DFT results

[revPBE] AlGa3As2Sb2 (space group P1): calculated band gap = 0.00 eV
[r²SCAN] AsBaPSn2 (space group P4mm): calculated band gap = 0.00 eV
[PBE] lanthanum tantalate (space group Cmmm): calculated band gap = 2.41 eV
[PBE0+D4] Cd4S5TeZn2 (space group P3m1), P = 0.5 GPa: calculated band gap = 1.78 eV
[PBE] CaO3Sb (space group Pm-3m), keeping the SrSbO3 lattice: calculated band gap = 0.00 eV
[HSE06] ordered Ge0.75Si0.25 (space group P3m1): calculated band gap = 0.81 eV
[PBEsol] antifluorite sodium oxide, ε_biax = +2.4% in the (110) plane: calculated band gap = 1.77 eV
[LDA] Ru-Ag compound RuAg (space group R-3m), keeping the CoAg lattice: calculated band gap = 0.00 eV